When a supported Ni_4 cluster on bare MgO(100) (lowest form found, unreacted with the surface) is calculated with rev-vdW-DF2 (remark: the same calculation in r2SCAN+rVV10 missed its lab check; the program warned about an electronic state), the E_b = (E_slab + n E_atom − E_cluster/slab)/n is 2.86 eV. We ran rev-vdW-DF2 on a 6-atom Pt cluster on bare AlN(10-10) (lowest form found, unreacted with the surface) (remark: the same calculation in r2SCAN+rVV10 missed its lab check; a larger cell may hold a lower, longer shape; the program warned about an electronic state) and found that its E_b = (E_slab + n E_atom − E_cluster/slab)/n is 5.04 eV. When a cluster of 4 cobalt atoms on the (101) face of α-cristobalite SiO2 bearing 4.9 silicon-bound CH3 groups per square nanometer (lowest form found, unreacted with the surface) is calculated with HSE06+D3(BJ)//r2SCAN+rVV10 (remark: the same calculation in r2SCAN+rVV10 missed its lab check; rests on an intact structure that is metastable against reacting with the surface), the E_b = (E_slab + n E_atom − E_cluster/slab)/n is 1.29 eV and the ΔE of fission into supported clusters of size 2 and 2 is 1.06 eV. We ran rev-vdW-DF2 on Pt_6 cluster on the clean m-HfO2(-111) surface (lowest form found, unreacted with the surface) (remark: the same calculation in r2SCAN+rVV10 missed its lab check; rests on an intact structure that is metastable against reacting with the surface; the program warned about an electronic state) and found that its E_b = (E_slab + n E_atom − E_cluster/slab)/n is 4.34 eV. When Pt_3 on bare Si(100)-p(2×2) featuring buckled surface dimers, no passivation (lowest form found, including any reaction with the surface) is calculated with rev-vdW-DF2 (remark: the same calculation in r2SCAN+rVV10 missed its lab check; it reacts with the surface, and a lower structure may well be missing; the program warned about an electronic state), the E_b = (E_slab + n E_atom − E_cluster/slab)/n is 6.33 eV. When a supported In_4 cluster on bare GaN(10-10) (lowest form found, unreacted with the surface) is calculated with HSE06+D3(BJ)//r2SCAN+rVV10 (remark: the same calculation in r2SCAN+rVV10 missed its lab check), the E_b = (E_slab + n E_atom − E_cluster/slab)/n is 2.67 eV and the ΔE of fission into supported clusters of size 2 and 2 is 1.20 eV. We ran HSE06+D3(BJ)//r2SCAN+rVV10 on 4-atom nickel cluster on an unsupported MoS2 monolayer with one out of 16 upper-layer S atoms missing (lowest form found, unreacted with the surface) (remark: the same calculation in r2SCAN+rVV10 missed its lab check) and found that its E_b = (E_slab + n E_atom − E_cluster/slab)/n is 3.03 eV. When Pt ad-cluster of 3 atoms on Al(111) (lowest form found, unreacted with the surface) is calculated with PBEsol (remark: the same calculation in r2SCAN+rVV10 missed its lab check; the program warned about an electronic state), the E_b = (E_slab + n E_atom − E_cluster/slab)/n is 6.94 eV. We ran HSE06+D3(BJ)//r2SCAN+rVV10 on monolayer WSe2 with an adsorbed Re_6 cluster (lowest form found, unreacted with the surface) (remark: the same calculation in r2SCAN+rVV10 missed its lab check) and found that its E_b = (E_slab + n E_atom − E_cluster/slab)/n is 4.12 eV. When Pt_3 adsorbed on a 2D h-BN monolayer (lowest form found, unreacted with the surface) is calculated with rev-vdW-DF2 (remark: the same calculation in r2SCAN+rVV10 missed its lab check; the program warned about an electronic state), the E_b = (E_slab + n E_atom − E_cluster/slab)/n is 3.15 eV. We ran PBEsol on a 6-atom Sn cluster on Ru(0001), with a quarter layer of O in hcp hollows (2×2) (lowest form found, unreacted with the surface) (remark: the same calculation in r2SCAN+rVV10 missed its lab check; a larger cell may hold a lower, longer shape; the program warned about an electronic state) and found that its E_b = (E_slab + n E_atom − E_cluster/slab)/n is 4.40 eV. We ran PBEsol on the Pt cluster of 6 atoms on the hydroxylated α-Al2O3(0001) surface, with 15.3 bridging OH per nm² (lowest form found, unreacted with the surface) (remark: the same calculation in r2SCAN+rVV10 missed its lab check; the program warned about an electronic state) and found that its E_b = (E_slab + n E_atom − E_cluster/slab)/n is 4.22 eV. We ran PBEsol on Sn ad-cluster of 6 atoms on Ta(110) (lowest form found, unreacted with the surface) (remark: the same calculation in r2SCAN+rVV10 missed its lab check; the program warned about an electronic state) and found that its E_b = (E_slab + n E_atom − E_cluster/slab)/n is 4.70 eV. When Pt_6/β-Si3N4(0001) (bare surface) (lowest form found, unreacted with the surface) is calculated with rev-vdW-DF2 (remark: the same calculation in r2SCAN+rVV10 missed its lab check; the program warned about an electronic state; the surface is metastable, as it has a lower form; the flat form isn't level), the E_b = (E_slab + n E_atom − E_cluster/slab)/n is 5.53 eV. We ran PBEsol on Sn_2/graphene (lowest form found, unreacted with the surface) (remark: the same calculation in r2SCAN+rVV10 missed its lab check; the program warned about an electronic state) and found that its E_b = (E_slab + n E_atom − E_cluster/slab)/n is 1.49 eV. We ran PBEsol on Pt ad-cluster of 6 atoms on Cu(111) (lowest form found, unreacted with the surface) (remark: the same calculation in r2SCAN+rVV10 missed its lab check; a larger cell may hold a lower, longer shape; the program warned about an electronic state) and found that its E_b = (E_slab + n E_atom − E_cluster/slab)/n is 5.71 eV. When a 4-atom Pt cluster on Ir(111) (lowest form found, unreacted with the surface) is calculated with PBEsol (remark: the same calculation in r2SCAN+rVV10 missed its lab check; a larger cell may hold a lower, longer shape; the program warned about an electronic state), the E_b = (E_slab + n E_atom − E_cluster/slab)/n is 5.80 eV. When Sn ad-cluster of 6 atoms on W(110) (lowest form found, unreacted with the surface) is calculated with PBEsol (remark: the same calculation in r2SCAN+rVV10 missed its lab check; a larger cell may hold a lower, longer shape; the program warned about an electronic state), the E_b = (E_slab + n E_atom − E_cluster/slab)/n is 4.87 eV.